Computed values

4-atom Zn cluster on α-cristobalite SiO$_{2}$(101) at 4.9 F nm⁻², unreacted with the surface by r2SCAN+rVV10 (remark: this method missed its lab check; the flat form may be barely stable, or a saddle; the flat form isn't level) -> relative energy of the upright or heaped isomer with respect to the flat-lying isomer -0.58 eV
cluster of 5 Sb atoms on the bare GaAs(110) surface, unreacted with the surface by rev-vdW-DF2 (remark: the same calculation in r2SCAN+rVV10 missed its lab check; the flat form isn't level) -> relative energy of the upright or heaped isomer with respect to the flat-lying isomer -0.19 eV
Mn_5 adsorbed on pristine β-Si$_{3}$N$_{4}$(0001), unreacted with the surface by rev-vdW-DF2 (remark: the same calculation in r2SCAN+rVV10 missed its lab check; an atom lies within the surface; the surface is metastable, as it has a lower form) -> relative energy of the upright or heaped isomer with respect to the flat-lying isomer 1.57 eV
a 3-atom Ti cluster on bare monoclinic HfO2(-111), unreacted with the surface by r2SCAN+rVV10 (remark: this method missed its lab check) -> relative energy of the upright or heaped isomer with respect to the flat-lying isomer 1.54 eV
cluster of 4 Sn atoms on bare CoSi$_{2}$(111) ending in Si-Co-Si, unreacted with the surface by r2SCAN+rVV10 (remark: this method missed its lab check) -> relative energy of the upright or heaped isomer with respect to the flat-lying isomer 0.69 eV
5-atom antimony cluster on the (111) surface of silver, unreacted with the surface by RPBE (remark: the same calculation in r2SCAN+rVV10 missed its lab check) -> relative energy of the upright or heaped isomer with respect to the flat-lying isomer 0.67 eV
a 3-atom Pt cluster on θ-TaN(0001), with a full layer of NH in the places of the next N, unreacted with the surface by RPBE (remark: the same calculation in r2SCAN+rVV10 missed its lab check; another search's cluster is lower in this method; rests on an intact structure that is metastable against reacting with the surface; an idealized termination) -> relative energy of the upright or heaped isomer with respect to the flat-lying isomer -0.85 eV
cluster of 4 Mg atoms on the bare ZrN(100) surface, unreacted with the surface by DFT-PBEsol (remark: the same calculation in r2SCAN+rVV10 missed its lab check; the program warned about an electronic state) -> relative energy of the upright or heaped isomer with respect to the flat-lying isomer 1.52 eV